First-principles data

| crystal | space group | theory | result |
|---|---|---|---|
| RbLiC2 | P4/nmm | r²SCAN | magnetization M 0.00 μB per atom |
| monoclinic manganese aluminum vanadium selenide MnAl$_{2}$VSe$_{5}$ | No. 6 | HSE06 | calculated direct band gap 1.48 eV |